Calculated properties

Formula	Symmetry	System	Method	Remark	Result
CoB2O4	C2/c	-	PBEsol+U	not the ground state	theoretical HOMO-LUMO energy gap ΔEHL 0.236 eV
SrTa4O11	P6_322	Au at the Ta position (Au_Ta) (site 1 of 2), 1 out of 8	HSE06	doubtful: it includes the strain energy of another functional's geometry	substitution energy E_sub 12.97 eV
CsVO3	Pbcm	(010) surface, 18.2 Å film	PBEsol	-	ionization potential 5.98 eV
Ag2ZnI4	Pmn2_1	Cd at the Zn position (Cd_Zn), 1 out of 4	PET-OMat-S (machine-learned potential)	-	substitution energy E_sub 0.00 eV
H2HgNCl	Pmma	neutral H self-interstitial (H_i), simulation box of 40 atoms	r2SCAN+D3(BJ)	-	net spin magnetic moment per cell 1 Bohr magnetons; highest spin magnetic moment among all atomic sites 0.296 Bohr magnetons
Sr4YTe5	I4/m	-	r2SCAN	-	electronic DOS in a window of about ±0.4 eV centered on the Fermi energy 0.326 states/eV per atom
InGa4AsSb4	Cm	neutral As-on-Ga antisite (site 4 of 4), 30-atom cell, from the pure elements	PBEsol	doubtful	E_f 1.24 eV
ScCrO4	Cmcm	Mo substituting for Cr, 1 in 6	AM05	doubtful: it includes the strain energy of another functional's geometry	substitution energy E_sub -0.17 eV
AuCu4	I4/m	-	r2SCAN	-	unit-cell edge length a 5.881 Å; lattice constant c 3.683 Å; density 11.76 g/cc; avg. NN distance rNN 2.551 Å; shortest interatomic distance 2.530 Å
Ga2SnI6	R3	-	HSE06+D3(BJ)	-	theoretical largest eigenvalue gap in the neighborhood of the Fermi level 2.591 eV; theoretical HOMO-LUMO energy gap ΔEHL 2.591 eV
Ta7PbW8	C2/m	two solute atoms near each other	r2SCAN	-	electronic DOS in a window of about ±0.4 eV centered on the Fermi energy 0.589 states/eV per atom; defect–defect interaction energy (negative if attractive) -0.215 eV
FrInO2	I-42d	-	r2SCAN	-	unit-cell edge length a 6.396 Å; lattice constant c 8.557 Å
Rb2NaNbOF5	I4mm	Cl substituting for F (4-fold site), 1 in 20	PBEsol	doubtful: the average over energy may be far from the value at the Fermi level itself, and can even change the other way	electronic DOS in a window of about ±0.4 eV centered on the Fermi energy 0.289 states/eV per atom
RhSi2	C2/m	Ni at the Rh position (Ni_Rh), 1 out of 12	SOGGA11	doubtful: it includes the strain energy of another functional's geometry	substitution energy E_sub 0.78 eV
Y2CoZn	Fm-3m	neutral Y monovacancy (V_Y), simulation box of 32 atoms	r2SCAN	-	electronic DOS in a window of about ±0.4 eV centered on the Fermi energy 0.737 states/eV per atom
Mg3Sn5O8	Cmm2	-	HSE06+D3	-	theoretical minimum direct band gap 1.402 eV
Ni2SiO4	Fd-3m	Re at the Si position (Re_Si), 1 out of 8	r2SCAN+rVV10	doubtful	net spin magnetic moment per cell 29 Bohr magnetons; highest spin magnetic moment among all atomic sites 1.682 Bohr magnetons
Na2Li2HfO4	C2/m	-	HSE06	-	theoretical E_gap 4.92 eV
AcZn2PN4	I-42m	neutral Zn monovacancy (V_Zn), simulation box of 32 atoms	DD-r2SCANH	doubtful: the moment doesn't fit the electron count, so bands are partly filled on this k-mesh	theoretical largest eigenvalue gap in the neighborhood of the Fermi level 2.771 eV; theoretical HOMO-LUMO energy gap ΔEHL 0.000 eV; net spin magnetic moment per cell 1.75 Bohr magnetons; highest spin magnetic moment among all atomic sites 0.123 Bohr magnetons
Zn2SbNi3O8	R-3m	Au at the Zn position (Au_Zn), 1 out of 4	PBEsol	not the ground state	electronic DOS in a window of about ±0.4 eV centered on the Fermi energy 0.328 states/eV per atom; spin polarization near EF 75.39 %; net spin magnetic moment per cell 9 Bohr magnetons; highest spin magnetic moment among all atomic sites 1.212 Bohr magnetons
Mg3La2Zn3	R3m	-	r2SCAN	-	electronic DOS in a window of about ±0.4 eV centered on the Fermi energy 0.408 states/eV per atom
MgNbPt2(110) surface	P4/mmm	6.1 Å thick film	r2SCAN+SOC	-	electronic DOS in a window of about ±0.2 eV centered on the Fermi energy 0.520 states/eV per atom
Na3VBr6	C2	(100) surface, 6.7 Å film	r2SCAN	doubtful: the cells may differ in a second way, such as a distortion that only some of them made, so their differences needn't come from the stated change	E_vac − E_CBM 5.10 eV
Sr2RuZnO6	C2/m	Al at the Zn position (Al_Zn), 1 out of 4	PBEsol	-	electronic DOS in a window of about ±0.4 eV centered on the Fermi energy 0.350 states/eV per atom; spin polarization near EF 63.83 %; net spin magnetic moment per cell 8.987 Bohr magnetons; highest spin magnetic moment among all atomic sites 1.203 Bohr magnetons
Zr4Ti3SnO16	Pmm2	-	r2SCAN	-	E_form -3.27 eV per atom
Ca2AgCu2	C2/c	-	r2SCAN	-	shortest interatomic distance 2.443 Å
GeBiSbTe4	Cm	-	r2SCAN+rVV10	doubtful: it includes the strain energy of another functional's geometry	ΔH_mix relative to GeSb2Te4 (R3m) and GeBi2Te4 (R3m) 1.390 meV per atom
Hf15PdN16	Fmm2	-	r2SCAN	-	electronic DOS in a window of about ±0.4 eV centered on the Fermi energy 0.280 states/eV per atom
Cr2WPt	Ama2	-	PBEsol	-	atomic volume 13.5 Å^3/atom
h-YInO3	-	Cu at the In position (Cu_In), 1 out of 6	PBEsol+DMFT	-	long-time d-shell moment in the paramagnet (maximum over sites) 0.027 Bohr magnetons; instantaneous d-shell moment (maximum over sites) 0.830 Bohr magnetons
LaAu2ZnGa(100) surface	I-4m2	6.5 Å thick film	HSE06	-	electronic DOS in a window of about ±0.2 eV centered on the Fermi energy 0.512 states/eV per atom
La2CoMnO6	P2_1/c	-	PBEsol	-	electronic DOS in a window of about ±0.4 eV centered on the Fermi energy 0.396 states/eV per atom; spin polarization near EF -68.00 %; highest spin magnetic moment among all atomic sites 2.617 Bohr magnetons